Relaxed structures from a DFT study of a Ga vacancy near the interface of SiO2 on the polar faces of Al0.25Ga0.75N

They can include metastable forms and reference structures, such as a clean host or a free molecule. Learned potentials proposed many of the starting structures, and made any amorphous part.

A periodic cell (Al20Ga58H6N75O73Si33, charge -3), relaxed in r2SCAN:
265
Lattice="11.4786 0 0 -0.4415 11.4701 0 0.8757 -0.6175 24.9292" pbc="T T T"
N 2.322 8.829 0.436
N 8.51 7.161 0.495
N 4.645 11.058 0.573
N 9.429 4.145 0.664
N 6.262 4.884 0.727
N 3.317 5.705 0.709
N 0.183 6.436 0.696
N 5.437 7.928 0.68
N 1.907 0.415 0.845
N 7.252 1.898 0.846
N 1.058 3.385 0.83
N 10.778 9.557 0.829
N 7.811 10.329 0.841
N 10.401 1.121 0.906
N 4.158 2.685 0.925
Ga 10.32 7.705 1.246
Ga 4.116 9.297 1.23
Ga 3.769 0.842 1.322
Ga 11.18 4.689 1.346
Ga 8.054 5.389 1.266
Ga 1.945 7.023 1.278
Ga 7.242 8.512 1.319
Al 1.077 10.062 1.28
Ga 6.814 0.084 1.359
Ga 9.042 2.382 1.407
Ga 2.812 3.962 1.428
Al 5.043 6.164 1.378
Al 9.515 10.848 1.444
Al 0.619 1.65 1.456
Ga 5.933 3.161 1.493
N 8.072 5.439 3.232
N 2.012 7.011 3.242
N 10.316 7.717 3.205
N 7.199 8.478 3.248
N 4.143 9.224 3.206
N 1.139 9.981 3.18
N 6.809 0.086 3.288
N 3.76 0.852 3.271
N 0.661 1.643 3.305
N 9.015 2.399 3.333
N 2.842 3.997 3.345
N 11.208 4.685 3.274
N 5.044 6.213 3.263
N 9.488 10.791 3.299
N 5.945 3.205 3.39
Ga 1.981 0.325 3.89
Ga 9.434 4.202 3.942
Al 6.356 4.972 3.933
Al 3.302 5.746 3.921
Ga 0.206 6.476 3.896
Ga 8.56 7.214 3.906
Al 5.462 7.984 3.876
Al 2.419 8.762 3.891
Ga 10.825 9.5 3.885
Ga 7.704 10.273 3.925
Ga 4.608 11.02 3.936
Ga 10.365 1.118 3.95
Ga 7.247 1.874 3.973
Ga 4.158 2.655 3.956
Ga 1.069 3.429 3.964
N 1.974 0.338 5.808
N 6.376 4.974 5.807
N 3.286 5.761 5.802
N 0.249 6.444 5.842
N 8.59 7.233 5.836
N 5.466 8.026 5.762
N 2.454 8.743 5.788
N 10.831 9.51 5.812
N 10.368 1.106 5.862
N 7.236 1.841 5.881
N 4.156 2.659 5.866
N 1.042 3.44 5.876
N 9.498 4.209 5.866
N 7.678 10.307 5.851
N 4.641 11.01 5.872
Al 6.819 0.087 6.49
Ga 3.731 0.85 6.49
Ga 0.665 1.617 6.51
Ga 9.024 2.389 6.482
Ga 5.942 3.186 6.516
Ga 2.828 3.969 6.487
Al 11.238 4.694 6.484
Ga 8.13 5.452 6.539
Ga 5.066 6.253 6.538
Al 1.992 6.997 6.453
Ga 10.373 7.739 6.487
Ga 7.236 8.499 6.497
Al 4.189 9.247 6.482
Ga 1.12 10.029 6.503
Ga 9.482 10.773 6.484
N 6.835 0.1 8.343
N 2.012 6.983 8.319
N 3.69 0.919 8.398
N 0.698 1.577 8.432
N 9.029 2.375 8.37
N 5.902 3.23 8.43
N 2.856 3.941 8.402
N 11.246 4.666 8.35
N 10.381 7.758 8.408
N 7.239 8.456 8.416
N 4.252 9.216 8.354
N 1.14 10.106 8.427
N 9.496 10.757 8.401
N 8.098 5.42 8.47
N 5.132 6.255 8.5
Ga 10.352 1.103 8.998
Al 4.161 2.686 8.957
Ga 0.236 6.46 8.989
Ga 7.695 10.267 9.022
Ga 4.597 11.066 9.013
Al 2.011 0.365 9.118
Ga 7.245 1.879 9.111
Ga 1.087 3.385 9.086
Ga 9.48 4.138 9.054
Ga 3.336 5.72 9.068
Ga 8.619 7.216 9.095
Ga 2.475 8.79 9.084
Ga 10.87 9.535 9.127
Al 6.371 4.945 9.172
Al 5.534 8.033 9.186
N 4.121 2.76 10.779
N 4.516 11.122 10.845
N 10.319 1.107 10.895
N 7.337 2.077 10.947
N 0.288 6.417 10.897
N 2.278 8.681 10.925
N 7.705 10.121 10.923
N 2.01 0.408 11.044
N 1.057 3.288 11.026
N 9.544 4.071 10.952
N 3.306 5.76 11.033
N 8.791 7.094 11.011
N 6.351 4.985 11.116
N 5.709 8.135 11.097
N 10.848 9.591 11.083
Al 1.978 6.991 11.285
Ga 9.4 10.804 11.442
Ga 3.889 0.985 11.486
Ga 5.883 3.046 11.55
Al 0.572 1.503 11.622
Al 9.013 2.348 11.568
Ga 11.276 4.655 11.552
Ga 8.225 5.317 11.634
Al 5.873 10.275 11.579
Ga 2.837 3.915 11.656
Ga 10.523 7.728 11.726
Ga 7.545 8.308 11.71
Ga 1.283 10.041 11.726
Ga 5.066 6.378 11.794
O 5.023 1.965 13.031
O 6.273 10.882 13.134
O 11.608 0.948 13.232
H 2.827 3.855 13.183
H 10.681 7.801 13.247
O 9.247 2.158 13.285
O 11.373 5.093 13.32
O 8.656 5.237 13.396
O 7.77 8.735 13.508
O 1.704 9.821 13.517
O 4.932 6.18 13.645
O 8.894 11.076 13.891
Si 10.181 1.065 13.992
Si 7.426 10.225 14.028
Si 10.045 5.235 14.194
Si 5.134 2.26 14.613
O 3.079 7.746 14.603
Si 2.651 9.317 14.686
O 6.285 3.433 14.759
O 4.04 10.168 14.76
Si 4.018 6.46 14.93
O 3.678 2.703 15.193
O 2.948 5.25 15.239
O 10.028 6.566 15.178
O 10.086 4.046 15.294
O 5.6 0.99 15.498
O 10.536 1.474 15.535
O 6.688 10.289 15.503
O 1.085 3.247 15.705
Si 5.162 10.852 15.698
Si 2.627 3.767 15.801
O 7.642 5.635 15.881
Si 10.993 2.958 16.024
Si 7.011 4.118 16.031
O 1.913 9.476 16.131
O 4.9 6.672 16.349
Si 8.862 6.684 16.261
O 8.548 8.276 16.534
O 8.024 3.061 16.726
O 10.84 9.657 16.678
O 5.809 4.329 17.112
O 4.682 10.534 17.229
Si 0.846 9.369 17.295
Si 9.378 9.415 17.339
O 2.873 3.819 17.389
O 10.525 3.056 17.604
Si 5.462 5.82 17.635
O 8.499 10.763 17.578
O 9.355 6.191 17.737
O 0.89 7.898 18.025
Si 8.954 2.987 18.052
O 1.232 10.512 18.406
O 6.798 6.31 18.487
O 4.284 5.653 18.734
O 8.708 1.603 18.841
Si 3.041 4.609 18.755
Si 4.764 10.993 18.765
Si 8.318 0.047 18.889
Si 8.306 5.793 18.902
O 9.78 8.977 18.861
O 6.74 -0.102 19.048
O 4.33 0.879 19.014
O 8.46 4.179 19.061
O 1.728 5.512 19.059
Si 1.272 7.036 19.346
O 4.291 9.749 19.726
O 3.309 3.411 19.803
Si 1.547 -0.379 19.913
O 2.023 1.159 20.093
Si 3.516 1.832 20.058
O 2.505 7.796 20.064
Si 9.804 9.879 20.214
O 8.498 10.816 20.223
O 8.785 6.495 20.28
O 11.47 6.879 20.341
O 11.049 10.9 20.369
Si 3.182 9.105 20.724
O 2.038 10.236 20.919
Si 10.055 7.128 21.06
O 9.858 8.718 21.321
O 4.389 1.859 21.418
O 5.809 -0.291 22.068
O 3.649 8.653 22.222
Si 5.271 1.137 22.544
O 10.041 6.449 22.556
O 6.152 8.625 23.145
O 5.359 4.167 23.222
O 1.575 7.307 23.235
O 6.469 1.923 23.311
O 10.249 1.911 23.349
O 11.482 4.297 23.255
O 2.769 4.692 23.33
O 8.792 4.069 23.359
O 7.394 6.236 23.403
O 8.225 -0.578 23.543
O 1.569 0.855 23.462
O 4.689 6.596 23.527
Ga 6.034 10.364 23.528
O 8.718 8.316 23.608
Si 2.725 8.369 23.551
O 10.352 10.331 23.588
O 4.141 0.662 23.683
Ga 7.031 3.699 23.721
Ga 1.209 5.568 23.683
Si 8.943 6.732 23.707
O 2.034 9.853 23.675
Si 10.23 3.453 23.782
Si 4.219 5.062 23.847
Si 6.154 7.231 23.842
Ga 11.306 0.573 23.868
Si 2.744 -0.06 24.019
Si 8.884 9.85 24.005
H 1.964 2.76 24.735
H 11.598 9.026 24.738
H 8.094 1.246 24.751
H 5.113 2.102 24.841

A periodic cell (Al20Ga58H6N75O73Si33, charge -1), relaxed in r2SCAN:
265
Lattice="11.4786 0 0 -0.4415 11.4701 0 0.8757 -0.6175 24.9292" pbc="T T T"
N 2.288 8.829 0.434
N 8.479 7.169 0.493
N 4.613 11.048 0.594
N 9.382 4.134 0.68
N 6.225 4.871 0.738
N 3.282 5.697 0.706
N 0.143 6.436 0.692
N 5.41 7.914 0.688
N 1.016 3.372 0.838
N 10.735 9.554 0.841
N 7.766 10.311 0.84
N 1.866 0.399 0.858
N 10.35 1.113 0.935
N 7.21 1.879 0.88
N 4.123 2.672 0.951
Ga 10.277 7.702 1.245
Ga 4.081 9.283 1.226
Ga 3.732 0.826 1.325
Ga 11.137 4.683 1.326
Ga 8.014 5.393 1.254
Ga 1.907 7.015 1.257
Ga 7.205 8.506 1.329
Al 1.033 10.046 1.282
Ga 6.779 0.062 1.385
Ga 8.994 2.373 1.431
Ga 2.771 3.953 1.415
Al 5.006 6.154 1.376
Al 0.571 1.635 1.463
Ga 5.899 3.15 1.511
Al 9.461 10.835 1.457
N 8.015 5.433 3.232
N 1.958 6.988 3.236
N 10.255 7.705 3.216
N 4.093 9.21 3.223
N 1.074 9.958 3.196
N 6.761 0.06 3.326
N 3.715 0.828 3.29
N 0.597 1.62 3.322
N 2.789 3.977 3.343
N 11.15 4.669 3.263
N 4.992 6.198 3.269
N 7.144 8.477 3.268
N 9.412 10.769 3.323
N 8.951 2.377 3.372
N 5.897 3.183 3.42
Ga 1.929 0.304 3.866
Ga 4.101 2.637 3.942
Ga 1.01 3.418 3.935
Ga 9.372 4.196 3.92
Al 6.305 4.96 3.928
Al 3.249 5.726 3.904
Ga 0.146 6.458 3.865
Ga 8.489 7.206 3.91
Al 5.414 7.967 3.88
Al 2.364 8.734 3.869
Ga 10.746 9.488 3.897
Ga 10.297 1.082 3.968
Ga 7.183 1.838 4.01
Ga 7.642 10.255 3.998
Ga 4.567 10.999 3.958
N 1.914 0.313 5.797
N 6.309 4.96 5.815
N 3.22 5.726 5.801
N 0.172 6.413 5.828
N 8.494 7.224 5.843
N 5.402 8.001 5.773
N 2.384 8.698 5.78
N 10.73 9.496 5.846
N 10.284 1.06 5.9
N 7.156 1.802 5.946
N 4.086 2.632 5.873
N 0.975 3.424 5.857
N 9.423 4.203 5.854
N 4.586 10.984 5.929
N 7.593 10.294 5.95
Ga 0.595 1.6 6.442
Ga 8.96 2.39 6.429
Al 1.908 6.944 6.406
Ga 10.274 7.695 6.435
Al 4.124 9.207 6.434
Ga 1.044 9.995 6.415
Ga 3.666 0.827 6.459
Ga 5.864 3.182 6.483
Ga 2.756 3.938 6.459
Al 11.16 4.664 6.45
Ga 8.062 5.45 6.54
Ga 4.998 6.236 6.521
Ga 7.157 8.491 6.619
Ga 9.363 10.735 6.63
Al 6.758 0.049 6.653
N 8.961 2.396 8.33
N 11.165 4.611 8.335
N 1.903 6.899 8.303
N 4.152 9.161 8.336
N 3.576 0.886 8.408
N 0.652 1.589 8.367
N 5.8 3.273 8.425
N 2.786 3.888 8.397
N 10.265 7.684 8.364
N 1.117 10.036 8.358
N 6.601 0.206 8.539
N 8.031 5.387 8.488
N 5.007 6.214 8.512
N 7.089 8.332 8.486
N 9.55 10.769 8.563
Ga 10.321 1.162 8.895
Ga 7.181 2.009 8.94
Al 4.089 2.652 8.942
Ga 0.095 6.401 8.926
Ga 2.376 8.682 8.891
Ga 10.848 9.422 8.944
Ga 4.415 10.984 8.897
Al 1.881 0.325 8.983
Ga 1.023 3.36 9.045
Ga 3.252 5.643 9.037
Ga 9.4 4.136 9.05
Al 6.297 4.958 9.14
Ga 8.471 7.241 9.095
Al 5.444 7.98 9.149
Ga 6.738 0.039 10.672
Ga 9.369 10.738 10.727
N 10.283 1.105 10.805
N 4.075 2.642 10.801
N 0.125 6.407 10.843
N 2.323 8.607 10.825
N 1.912 0.302 10.924
N 7.256 1.882 10.89
N 10.806 9.464 10.929
N 4.456 10.928 10.939
N 0.978 3.231 10.998
N 9.416 4.01 10.976
N 3.177 5.652 11.038
N 8.53 7.178 11.05
N 6.302 4.877 11.109
Al 1.837 6.877 11.179
N 5.32 8.015 11.184
Ga 3.712 0.879 11.325
N 7.587 10.274 11.332
Ga 11.183 4.603 11.53
Ga 1.098 9.967 11.484
Al 0.496 1.447 11.558
Al 8.996 2.237 11.596
Ga 5.837 3.002 11.585
Al 3.9 9.256 11.636
Ga 2.727 3.817 11.673
Ga 8.16 5.339 11.672
Ga 10.316 7.7 11.706
Ga 4.953 6.15 11.808
Ga 7.192 8.374 11.773
O 7.212 11.008 12.612
O 5.287 2.04 13.105
O 2.651 9.643 13.07
O 11.724 0.823 13.167
H 2.794 3.734 13.193
H 10.624 7.852 13.201
O 9.307 1.918 13.282
O 11.432 5.141 13.252
O 8.734 5.29 13.392
O 7.681 8.683 13.545
O 5.019 6.063 13.648
Si 10.351 0.935 14.035
Si 7.764 10.218 14
Si 10.132 5.266 14.184
O 9.219 10.907 14.255
Si 5.318 2.439 14.665
Si 3 9.387 14.672
O 6.474 3.587 14.808
O 3.571 7.895 14.767
O 4.163 10.476 14.871
Si 4.25 6.444 15.008
O 3.835 2.892 15.131
O 10.196 4.021 15.209
O 10.173 6.58 15.18
O 6.759 10.567 15.215
O 3.019 5.399 15.271
O 10.789 1.5 15.499
O 5.743 1.22 15.644
O 1.234 3.359 15.662
Si 5.781 -0.379 15.784
Si 2.757 3.887 15.806
O 1.834 9.529 15.786
Si 11.158 3.004 15.982
O 7.838 5.649 15.951
Si 7.223 4.137 16.126
Si 9.028 6.731 16.292
O 5.164 6.572 16.379
O 8.664 8.325 16.478
O 8.235 3.041 16.744
O 10.919 9.744 16.686
Si 0.964 9.424 17.159
O 6.053 4.286 17.251
Si 9.457 9.46 17.338
O 5.021 10.624 17.296
O 3.058 3.882 17.376
O 10.73 3.117 17.562
O 8.529 10.775 17.599
Si 5.676 5.785 17.729
O 9.548 6.289 17.767
O 1.05 7.967 17.914
Si 9.181 3.009 18.067
O 1.492 10.555 18.221
O 6.996 6.331 18.547
Si 3.184 4.668 18.756
O 4.456 5.678 18.778
O 9.832 8.955 18.839
Si 5.41 -0.394 18.855
O 8.98 1.628 18.868
Si 8.518 5.833 18.936
Si 8.485 0.103 18.955
O 4.476 0.929 19.026
O 8.696 4.22 19.049
O 1.874 5.594 18.978
O 6.909 0.06 19.197
Si 1.409 7.114 19.274
Si 1.715 -0.343 19.739
O 4.481 9.79 19.743
O 3.412 3.464 19.8
O 2.109 1.214 19.93
Si 3.6 1.879 20.033
O 2.644 7.883 19.97
O 11.217 10.881 20.142
Si 9.962 9.873 20.175
O 8.968 6.521 20.32
O 11.627 6.933 20.3
O 8.676 10.833 20.256
Si 3.312 9.164 20.696
O 2.188 10.325 20.803
Si 10.237 7.163 21.09
O 10.076 8.759 21.321
O 4.374 1.871 21.446
O 5.77 -0.288 22.096
O 3.66 8.676 22.215
Si 5.243 1.143 22.577
O 10.142 6.49 22.595
O 5.343 4.168 23.219
O 1.576 7.303 23.209
O 6.146 8.63 23.169
O 11.471 4.266 23.283
O 2.747 4.699 23.324
O 6.443 1.917 23.351
O 10.194 1.903 23.365
O 8.771 4.089 23.365
O 7.406 6.251 23.393
O 1.529 0.865 23.495
O 4.683 6.595 23.526
Si 2.711 8.38 23.527
Ga 6.012 10.367 23.548
O 8.198 -0.565 23.557
O 8.728 8.331 23.554
O 2.01 9.86 23.646
O 10.328 10.341 23.61
O 4.105 0.674 23.71
Ga 7.011 3.696 23.726
Ga 1.182 5.57 23.672
Si 8.96 6.749 23.686
Si 10.197 3.445 23.792
Si 4.199 5.062 23.836
Si 6.15 7.225 23.842
Ga 11.265 0.582 23.892
Si 2.708 -0.06 24.028
Si 8.855 9.854 24.001
H 1.919 2.733 24.742
H 8.053 1.225 24.784
H 11.547 9.032 24.75
H 5.093 2.088 24.867

A periodic cell (Al20Ga58H6N75O73Si33, charge +1), relaxed in r2SCAN:
265
Lattice="11.4786 0 0 -0.4415 11.4701 0 0.8757 -0.6175 24.9292" pbc="T T T"
N 2.297 8.804 0.431
N 8.481 7.139 0.492
N 4.612 11.027 0.579
N 9.393 4.118 0.68
N 6.232 4.851 0.743
N 3.289 5.678 0.708
N 0.152 6.41 0.688
N 5.411 7.89 0.678
N 1.027 3.355 0.84
N 10.745 9.523 0.836
N 7.768 10.288 0.846
N 1.873 0.381 0.853
N 10.363 1.099 0.931
N 7.215 1.864 0.866
N 4.127 2.653 0.945
Ga 8.02 5.365 1.246
Ga 1.915 6.994 1.245
Ga 10.282 7.671 1.219
Ga 4.087 9.261 1.202
Ga 6.777 0.046 1.346
Ga 3.735 0.807 1.302
Ga 11.147 4.661 1.321
Ga 7.205 8.477 1.298
Al 1.046 10.027 1.256
Al 0.586 1.617 1.448
Ga 9.001 2.354 1.402
Ga 2.781 3.933 1.41
Al 5.012 6.132 1.367
Al 9.475 10.816 1.422
Ga 5.901 3.128 1.495
N 8.024 5.399 3.243
N 1.967 6.96 3.241
N 10.265 7.671 3.204
N 4.104 9.178 3.214
N 1.096 9.935 3.183
N 6.766 0.041 3.303
N 3.722 0.806 3.281
N 0.619 1.597 3.317
N 11.16 4.639 3.273
N 5.001 6.168 3.276
N 7.151 8.437 3.253
N 9.436 10.749 3.302
N 8.959 2.357 3.353
N 5.902 3.153 3.415
N 2.804 3.946 3.351
Ga 10.776 9.453 3.836
Ga 1.946 0.279 3.858
Ga 10.315 1.078 3.914
Ga 4.114 2.602 3.941
Ga 1.027 3.39 3.929
Ga 9.384 4.161 3.913
Al 6.31 4.921 3.917
Al 3.255 5.695 3.893
Ga 0.159 6.43 3.85
Ga 8.503 7.173 3.877
Al 5.417 7.938 3.855
Al 2.378 8.707 3.857
Ga 7.653 10.225 3.9
Ga 4.566 10.97 3.912
Ga 7.197 1.819 3.971
N 1.939 0.284 5.81
N 6.315 4.902 5.825
N 3.227 5.69 5.805
N 0.179 6.386 5.833
N 8.506 7.187 5.842
N 5.413 7.964 5.779
N 2.402 8.671 5.786
N 10.766 9.452 5.792
N 10.306 1.062 5.861
N 7.177 1.768 5.925
N 4.11 2.589 5.893
N 0.993 3.391 5.866
N 9.431 4.155 5.872
N 7.618 10.251 5.87
N 4.598 10.947 5.89
Ga 0.615 1.569 6.436
Ga 8.964 2.343 6.448
Al 11.176 4.633 6.436
Al 1.92 6.918 6.399
Ga 10.296 7.674 6.415
Al 4.131 9.192 6.436
Ga 1.06 9.965 6.405
Ga 9.425 10.723 6.417
Al 6.761 0.008 6.497
Ga 3.7 0.776 6.481
Ga 5.887 3.118 6.497
Ga 2.776 3.895 6.454
Ga 8.068 5.403 6.503
Ga 5.001 6.182 6.487
Ga 7.17 8.457 6.484
N 11.169 4.587 8.328
N 1.918 6.879 8.306
N 4.169 9.148 8.345
N 6.775 0 8.425
N 3.673 0.811 8.445
N 0.645 1.522 8.383
N 8.945 2.327 8.392
N 2.808 3.841 8.406
N 10.262 7.683 8.366
N 1.078 10.01 8.364
N 9.455 10.712 8.367
N 5.868 3.133 8.491
N 8.018 5.378 8.47
N 5.053 6.162 8.496
N 7.128 8.427 8.482
Ga 10.319 1.073 8.921
Ga 0.107 6.385 8.91
Ga 2.376 8.679 8.899
Al 1.931 0.283 8.99
Ga 7.191 1.789 9.006
Al 4.106 2.593 8.961
Ga 1.022 3.321 9.034
Ga 9.403 4.113 9.008
Ga 3.261 5.613 9.024
Ga 10.812 9.435 8.979
Al 6.311 4.875 9.136
Ga 8.508 7.17 9.068
Al 5.396 7.931 9.11
Ga 7.678 10.207 9.078
Ga 4.563 10.938 9.091
N 4.065 2.615 10.825
N 11.586 6.411 10.836
N 2.302 8.576 10.83
N 1.89 0.293 10.916
N 10.258 1.042 10.85
N 9.407 4.071 10.931
N 0.947 3.222 10.991
N 3.179 5.634 11.025
N 8.497 7.2 11.027
N 10.803 9.485 10.969
Ga 9.281 10.667 11.036
N 4.379 10.872 10.999
N 7.291 1.776 11.078
N 6.302 4.858 11.118
N 5.308 8.004 11.106
Al 1.83 6.857 11.171
Ga 3.709 0.826 11.328
Ga 11.19 4.623 11.542
Ga 1.129 9.966 11.546
N 7.2 0.558 11.576
Al 0.519 1.424 11.558
Al 9.162 2.369 11.619
Ga 7.134 8.416 11.583
Al 3.86 9.254 11.638
Ga 5.713 3.104 11.703
Ga 2.696 3.8 11.677
Ga 8.145 5.359 11.689
Ga 10.317 7.7 11.7
Ga 4.928 6.153 11.813
O 7.363 0.589 12.887
O 7.465 9.398 13.051
O 2.536 9.647 13.074
O 11.785 0.849 13.191
O 5.237 2.16 13.18
H 2.751 3.754 13.195
H 10.491 7.86 13.212
O 9.56 2.257 13.276
O 11.403 5.175 13.257
O 8.723 5.358 13.39
O 5.017 6.133 13.644
Si 7.529 10.749 13.882
Si 10.443 1.141 14.048
O 9.494 -0.232 14.097
Si 10.114 5.329 14.21
Si 5.263 2.585 14.74
O 3.696 8.053 14.735
Si 2.943 9.47 14.682
O 6.468 3.677 14.843
O 4.011 10.668 14.846
Si 4.259 6.556 15.017
O 3.785 3.086 15.121
O 10.151 6.66 15.177
O 6.612 10.741 15.182
O 10.167 4.121 15.273
O 2.972 5.575 15.259
O 10.852 1.617 15.532
O 5.62 1.36 15.732
O 1.206 3.541 15.718
Si 5.622 -0.242 15.809
Si 2.725 4.071 15.836
O 1.799 9.519 15.81
O 7.838 5.712 15.96
Si 11.153 3.132 16.057
Si 7.219 4.211 16.172
Si 9.029 6.784 16.326
O 5.158 6.633 16.393
O 8.639 8.37 16.49
O 10.89 9.785 16.68
O 8.223 3.095 16.765
Si 0.925 9.45 17.189
O 6.047 4.361 17.288
O 4.914 10.671 17.287
O 3.09 4.034 17.382
Si 9.434 9.507 17.351
O 10.704 3.195 17.622
O 8.514 10.83 17.585
Si 5.664 5.862 17.764
O 9.548 6.328 17.791
O 1.007 7.988 17.926
Si 9.148 3.065 18.11
O 1.452 10.581 18.248
O 6.994 6.417 18.55
Si 3.189 4.745 18.805
O 4.458 5.765 18.829
O 9.817 9.009 18.848
Si 5.368 -0.356 18.86
O 8.95 1.673 18.884
Si 8.459 0.144 18.95
O 4.45 0.973 19.039
O 1.862 5.639 19.031
Si 8.5 5.893 18.959
O 6.879 0.086 19.147
O 8.646 4.277 19.075
Si 1.38 7.158 19.297
O 4.462 9.824 19.742
Si 1.692 -0.302 19.768
O 3.412 3.504 19.802
O 2.085 1.258 19.943
O 2.612 7.942 19.973
Si 3.578 1.919 20.051
Si 9.934 9.917 20.194
O 11.197 10.916 20.186
O 8.942 6.573 20.343
O 11.601 6.988 20.318
O 8.644 10.874 20.252
Si 3.296 9.207 20.704
O 2.185 10.38 20.829
Si 10.216 7.207 21.109
O 10.031 8.801 21.341
O 4.355 1.893 21.464
O 5.782 -0.276 22.067
O 3.66 8.698 22.215
Si 5.24 1.144 22.569
O 10.148 6.497 22.599
O 5.355 4.166 23.216
O 1.592 7.275 23.201
O 6.14 8.612 23.157
O 11.476 4.248 23.276
O 2.751 4.661 23.332
O 6.439 1.91 23.36
O 10.184 1.885 23.376
O 8.782 4.093 23.375
O 7.397 6.225 23.385
O 1.533 0.847 23.49
O 4.667 6.585 23.523
Si 2.719 8.359 23.519
Ga 6.009 10.353 23.51
O 8.71 8.301 23.577
O 10.331 10.316 23.642
O 7.755 10.883 23.563
O 4.114 0.637 23.704
Ga 7.019 3.687 23.715
Ga 1.191 5.545 23.656
Si 8.953 6.716 23.681
O 1.995 9.829 23.668
Si 10.205 3.431 23.787
Si 4.201 5.044 23.831
Si 6.144 7.205 23.825
Ga 11.269 0.565 23.877
Si 2.71 -0.084 24.016
Si 8.851 9.828 24.002
H 1.932 2.723 24.743
H 11.562 8.999 24.744
H 8.053 1.217 24.769
H 5.103 2.075 24.861
